With DFT (LDA), we obtain for a neutral Te antisite on the W site (next to 6 Se) in WTaSe3Te (space group #156) (36-atom cell, chemical potentials of the pure elements) (remark: doubtful: it includes the strain energy of another functional's geometry) a formation energy of 3.27 eV. Calculations on a neutral Bi antisite on the Se site in Bi2Se3 (space group #167) (30-atom simulation cell) with DFT-HSE06 (remark: doubtful: a missing or small moment may come from starting with too little spin, or none) yield a computed widest gap near the Fermi level of 0.775 eV, a computed gap between filled and empty levels of 0.000 eV, a net spin moment of the cell of 0.000 μB and a largest spin moment on one atom of 0.000 μB. Measurements on undoped Bi2Se3 (R-3m) find a band gap of 0.3 eV (298 K). With PET-MAD-S 1.6 (machine-learned potential), we obtain for Pb6S2Se3Te (space group C2/m) a formation energy of -0.65 eV per atom. Calculations on ordered Ga2Si0.5Ge0.5Se (space group #82) with M06-SX yield a computed band gap of 1.73 eV.